Simulation summary

Task: estimate the ωB97M-V//PBE0-D3(BJ) result for the gas-phase reaction SnCl2(NH2Me) → SnCl2 + MeNH2 (remark: not checked against measurements).
Answer: bond strength as the dissociation enthalpy at T = 298 K 104.6 kJ mol⁻¹, ΔG (298 K, 1 bar) 60 kJ mol⁻¹, ΔG (500 K, 1 bar) 28 kJ mol⁻¹ and ΔG (700 K, 1 bar) -3 kJ mol⁻¹